Calculated properties

vdW-DF2 gives 4-methylamino-3-penten-2-one adsorbed on bare Cu(111) (1.14 intact molecules per nm²) (remark: the same calculation in r2SCAN+rVV10 missed its lab check) an adsorption energy, defined as E(adsorbate/surface) − E(surface) − E(free adsorbate) of -0.70 eV. ωB97M-V without VV10//ωB97X-D3(BJ) predicts that gaseous Mg(NH2) (name: amidomagnesium) (remark: not checked against measurements) has a mean static electronic polarizability ⟨α⟩ of 9.68 Å^3. rev-vdW-DF2//r2SCAN+rVV10 predicts that Hf(OEt)4 adsorbed on 4H-SiC(0001), with one OH on each top Si atom (0.56 intact molecules per nm²) (remark: not checked against measurements; an idealized termination; counts from the monomer, though the vapour can be largely dimers; at best metastable, as a reacted form is lower in r2SCAN+rVV10) has an adsorption energy, defined as E(adsorbate/surface) − E(surface) − E(free adsorbate) of -1.05 eV. ωB97M-V/C-PCM//B3LYP-D4 predicts that Si–O bond cleavage in Si(OSiH₃)(OH)₂-OSiH₃ (a cluster model of SiO₂) by HF together with H₃O⁺ in aqueous solution (3 additional explicit water molecules, 1 M preassociated etchant, associative pathway) (remark: this method missed its lab check) has a largest free energy barrier at 25 °C measured from the reactants or any preceding minimum of 78.0 kJ/mol and a log10 of the Eyring rate constant per bond (s⁻¹) at 25 °C and 1 M preassociated etchant of -0.9. rev-vdW-DF2 gives adsorbed AlCl₃F on the Al-terminated γ-TiAl(110) surface a smallest bond length between Al of the adsorbate and Ti of the surface of 2.81 Å, a minimum Al(ads)-Al(surf) bond distance of 2.84 Å, a smallest bond length between Cl of the adsorbate and Al of the surface of 2.30 Å, a smallest bond length between F of the adsorbate and Al of the surface of 1.85 Å, a longest Al-Cl bond length in the adsorbate of 2.52 Å and an Al–F bond distance in the adsorbate of 1.90 Å. HSE06 (partly with r2SCAN force constants) + T-matrix and Boltzmann transport predicts that C on Be's site in wurtzite BeO (P63mc) (charge +2, no free-carrier scattering, 1e20 defects/cm³) (remark: the same calculation in r2SCAN missed its lab check on dopants that give free carriers; the defect's scattering is probably a little low) has a ⟨τph-def⁻¹⟩ at 3 THz (IFC perturbation only) of 0.19 ns⁻¹, a ⟨τph-def⁻¹⟩ at 4 THz (IFC perturbation only) of 0.71 ns⁻¹, a ⟨τph-def⁻¹⟩ at 6 THz (IFC perturbation only) of 5.7 ns⁻¹, a ⟨τph-def⁻¹⟩ at 8 THz (IFC perturbation only) of 33 ns⁻¹, a ⟨τph-def⁻¹⟩ at 12 THz (IFC perturbation only) of 160 ns⁻¹ and a ⟨τph-def⁻¹⟩ at 16 THz (IFC perturbation only) of 210 ns⁻¹. hybrid DFT (HSE06) gives interstitial H in amorphous Ga-Zn oxide (Ga:Zn = 2:1) (mean over 12 sites with 1 Ga + 1 Zn around the site) (remark: a learned potential made the glass; not checked against measurements; in r2SCAN it would probably ionise first at some sites) a lowest single-jump barrier, M–H → M′–H, charge -1 of 0.81 eV. PBEsol ΔSCF on r2SCAN+rVV10 geometries gives a surface O atom (bonded to H and Al, and to Al of the adsorbate; accepting an H bond from O, donating an H bond to O; 0.4 Å above the adsorbate-free surface's top heavy atom) beside intact adsorbed AlMe on hydroxylated α-Al₂O₃(0001) slab carrying 15.3 bridging OH groups per square nanometer of surface (0.73 nm⁻² coverage) (remark: its lab check passed, but had no case like this; at best metastable, as a reacted form is lower; a bond of the surface opens) an O 1s core-level binding energy (CLBE, from the surface's pre-adsorption vacuum level, aligned to one measured peak) of 535.37 eV and a ΔBE(O 1s) vs. the substrate peak of 1.03 eV. r2SCAN+rVV10 predicts that the reaction Si-Si + HF → Si-F + H-Si of one molecule with one Si-Si bond in SiOₓ glass (x = 1.5, simulated as Si₄₄O₆₆) (at one 2.33 Å bond picked for a low transition state, with the attacked Si bonded to 2 O and 2 Si, and the leaving Si to 2 O and 2 Si at angles of 101°, 111° and 122° to the bond, in the product) (remark: the glass is a bond-switching model) has a Bader charge on the attacked Si atom of 2.21 e, a Bader charge on the leaving Si atom of 2.36 e, an atoms-in-molecules (AIM) net charge of the molecule's fluorine of -0.88 e and a partial charge (Bader) on the transferred H of -0.66 e. ωB97M-V/SMD//B3LYP-D4 with no outer waters gives aqueous [Cu(C2H2O2S)(H2O)2]⁻ (distorted T-shaped, singlet, ligand bound by 1 thiol S; ligand, in any protonation state: thioglycolate) an E_HOMO of -7.659 eV, a lowest unoccupied molecular orbital (LUMO) energy (state may be diffuse) of 0.644 eV, a ΔE_solv (continuum model) of -353.1 kJ/mol and a total dipole moment (COM origin) of 19.23 D. PBEsol on rescaled r2SCAN geometries gives the bound Cl–vacancy pair, with the vacancy on the Al site, in Ru₂Al₃ (I4/mmm, tetragonal) (most favorable of the nonequivalent Al sites, Cl surrounded by 4 Ru and 5 Al, counting the cost of creating the vacancy, chemical potentials of Cl from gaseous Cl₂ and of Al from its elemental phase) (remark: not checked against measurements) an E_sol (no ZPE) of 2.30 eV and a ZPE-corrected solution energy (ZPE from r2SCAN) of 2.34 eV. a collision-limit estimate on PBE0-D3(BJ) predicts that the gas-phase reaction SiCl2(NMe3) → SiCl2 + NMe3 (remark: not checked against measurements) has a log₁₀ of the upper-bound high-pressure-limit rate coefficient in s⁻¹ at 200 °C of 5.5, a log₁₀ of the upper-bound high-pressure-limit rate coefficient in s⁻¹ at 300 °C of 7.8 and a log₁₀ of the upper-bound high-pressure-limit rate coefficient in s⁻¹ at 400 °C of 9.3. rev-vdW-DF2 with HSE06 band edges gives Cu_{C} in C (Fd-3m, cubic) (μi = μi(pure element) for every species) (remark: not converged with the cell's size; not checked against measurements) a midgap formation energy of 9.36 eV and a lowest-formation-energy charge state at midgap of 0.00 e. DFT (LDA) gives Sr:ZrO₂ in the antipolar Pbca phase, 3.12 cation% Sr, with compensating V_O on 1.56% of O sites (in-plane lattice fixed to the polar phase's (001) plane at -1% biaxial strain, most stable orientation of this phase, one Zr₃₁SrO₆₃ special quasirandom structure) (remark: not checked against measurements) a relative energy (polar Pca2_1 film = 0) of -16.3 meV per formula unit. DFT (r2SCAN) gives H trapped at a vacancy of C in MoC (P-6m2) (H next to 6 Mo and 8 C) a lowest of the three local vibrational mode energies of H (host atoms fixed) of 82 meV, an energy quantum of the second-highest of the three localised hydrogen vibrations with the host held fixed of 88 meV and a ħω_max of the three H modes (fixed host) of 88 meV. DFT (r2SCAN) predicts that an O atom (bonded to 1 Ga and 2 Zn; 3.65 Å from the defect) at interstitial H (charge +1; as a hydroxyl; nearest metals In at 2.5 Å, Zn at 2.6 Å, In at 2.6 Å, Zn at 2.7 Å and Ga at 2.9 Å) in low-density a-InGaZnO₄ model with ρ = 5.53 g·cm⁻³ (remark: such values missed their lab check; a learned potential made the glass; includes a lasting rearrangement of the glass; the sign means little, as η is near 1) has a C_Q(¹⁷O) of -5.00 MHz and a quadrupole asymmetry parameter η of 0.95. one-shot HSE06 on r2SCAN+rVV10 orbitals and geometries gives a substrate-free SnO₂ film (tetragonal rutile, P42/mnm) with (101) orientation and 6 layers of cations (ε∥ = -2% (biaxial), no surface passivation) (remark: not checked against measurements) an E_surf (mean of both faces, relative to the equally strained crystal) of 1.6 J/m^2, an energy relative to the bulk rutile (P42/mnm) phase without strain of 461.5 meV per cation and an energy of the equally strained crystal that it was cut from relative to the bulk rutile (P42/mnm) phase without strain of 31.5 meV per cation. ωB97X-D3(BJ) predicts that the transition state for the gas-phase protolysis reaction SiH₂Cl₂ + HCl → SiHCl₃ + H₂ (along the singlet reaction coordinate) has an absolute value of the imaginary frequency of 922 cm^-1, a bond length d_Si–H of the additional bond between the two reacting species of 1.79 Å, a MBO of the extra Si–H bond between the two reactants of 0.21 and a net charge of the first reactant fragment from Hirshfeld population analysis of 0.12 e. RPBE//rev-vdW-DF2 predicts that HCOO on Ir(111) with 1.9 preadsorbed MeCp ligands per nm² (slab cell with a surface area of 1.61 nm²) (remark: the same calculation in rev-vdW-DF2 missed its lab check on clean surfaces; the clean surface's cell may differ in width) has an adsorption energy difference from the bare surface (positive if weaker) of 0.22 eV. rev-vdW-DF2 predicts that an ordered monolayer of the amine C12H27N (R-NH2 → RNH2*, R = dodecyl) on clean (-111) surface of monoclinic ZrO₂ (packing density 4.51 molecules/nm², 2 per supercell) has a number of gauche dihedrals in the tail chains of 0 per cell, a mean count of surface attachment bonds of 1 per molecule and an avg. bond length, adsorbate N to substrate Zr of 2.49 Å. PBEsol + defect scattering theory gives off-center C_Mo in Mo₃Si (Pm-3n, cubic) (remark: not checked against measurements) a dilute-limit defect resistivity per at.% of 16.3 μΩ cm per at.%. LAK on r2SCAN geometries gives an O atom (bonded to 1 In, 1 Ga and 1 Zn at 1.80 to 2.08 Å) in amorphous In-Ga-Zn oxide (In:Ga:Zn = 2:2:1) (defect-free, quenched sample 8) (remark: such values missed their lab check; a learned potential made the glass) a C_Q(¹⁷O) of 4.80 MHz. ωB97M-V//ωB97X-D3(BJ) predicts that the dissociation of BaI⁻ into Ba and I⁻ in the gas phase (remark: not checked against measurements) has a dissociation energy (T = 0 K) of 1.27 eV. RPBE gives L12 VRh₃ (remark: not checked against measurements) a (ħω_p)² of 28.5 eV².